First-principles data

Within TASK, oxygen vacancy near the a-SiO₂/a-InGaZnO₄ interface (depth in a-InGaZnO₄ = 1.2 Å, relative to interface 2) (remark: one site in one model; shallow levels aren't counted; includes a wider rearrangement of the stack; a lower structure may be missing) is found to have a stable charge with the Fermi level at the VBM of amorphous InGaZnO4 of 2 e and a stable charge with the Fermi level at the CBM of amorphous InGaZnO4 of -2 e.